First-principles data

| formula | space group | case | functional | result |
|---|---|---|---|---|
| InAl$_{2}$P$_{3}$(110) slab | Cmc2$_{1}$ | against: GaAs | HSE06, as a correction to r2SCAN | HSE06 ionization potential 5.88 eV; electron affinity (EA) from the HSE06 hybrid functional 3.35 eV |
| Cs6Sb2Se7 | P21 | (10-1) surface | HSE06, as a correction to r2SCAN+rVV10 | HSE06 ionization potential 4.46 eV; EA (HSE06, most stable surface) 2.38 eV |